First-principles data

Crystal & Theory & Remark & VBO (film − the substrate) [eV] & CBO (film − the substrate) [eV] \\
\hline
cubic rubidium bromide (100) grown on trigonal CaIr2P2 (10-10) & r²SCAN+rVV10 with HSE06 band edges & - & -3.83 & 0.863 \\
orthorhombic SrCaGe (100) grown on monoclinic titanium trisulfide (10-1) & r²SCAN+rVV10 with HSE06 band edges & - & 0.462 & 0.232 \\
cubic SiGe (110) grown on cubic sodium chloride (110) & r²SCAN+rVV10 with HSE06 band edges & - & 4.59 & -1.08 \\
orthorhombic yttrium fluoride (101) grown on fluorite calcium fluoride (111) & r²SCAN+rVV10 with HSE06 band edges & - & -0.726 & 0.0950 \\
cubic potassium bromide (110) grown on hexagonal barium nickelate (11-20) & r²SCAN+rVV10 with HSE06 band edges & - & 0.529 & 2.85 \\
tetragonal lutetium phosphate (100) grown on cubic silicon (111) & r²SCAN+rVV10 with HSE06 band edges & - & -4.82 & 2.36 \\
cubic strontium zirconate (110) grown on tetragonal copper gallium sulfide (110) & r²SCAN+rVV10 with HSE06 band edges & - & -1.89 & 0.771 \\
orthorhombic potassium niobate (010) grown on trigonal BaMg2As2 (0001) & r²SCAN+rVV10 with HSE06 band edges & - & -3.47 & -1.75 \\
wurtz-stannite AgCd2GaS4 (010) grown on rhombohedral KErS2 (0001) & r²SCAN+rVV10 with HSE06 band edges & 4f levels left out & -1.92 & -2.89 \\
tetragonal Cu2HgSiTe4 (001) grown on cubic cesium lead bromide (100) & r²SCAN+rVV10 with HSE06 band edges & - & 0.351 & 0.0228 \\
tetragonal lanthanum copper oxysulfide (101) grown on hexagonal aluminum nitride (10-10) & r²SCAN+rVV10 with HSE06 band edges & - & 1.53 & -1.25 \\
cubic cadmium telluride (110) grown on orthorhombic yttrium fluoride (111) & r²SCAN+rVV10 with HSE06 band edges & - & 4.95 & -4.08 \\
P21/m PbTi3O7(001) on Fm-3m CaF2(111) & r²SCAN+rVV10 with HSE06 band edges & - & 3.42 & -2.79 \\
tetragonal Ga2AsP (112) [zincblende (110)] grown on silicon carbide (110) (F-43m) & r²SCAN+rVV10 with HSE06 band edges & - & 0.993 & 0.529 \\
cubic copper tantalum selenide (100) grown on cubic calcium sulfide (100) & r²SCAN+rVV10 with HSE06 band edges & - & 0.169 & -0.832 \\
F-43m BeS(110) on C2/m ZnV2O6(201) & r²SCAN+rVV10 with HSE06 band edges & - & 1.21 & 1.71 \\